First-principles data

[r2SCAN ΔSCF] wurtzite BeO, point defect H_i, charge -1, atom: Be with 4 O at 1.58 to 1.67 Å, 3.2 Å from the defect (remark: such values missed their lab check, which had only other elements): Be 1s core-level shift (CLS) referenced to the ideal bulk crystal = -0.75 eV, initial-state contribution to the Be 1s core-level shift relative to the perfect crystal = -0.74 eV, final-state contribution to the Be 1s core-level shift relative to the perfect crystal = -0.01 eV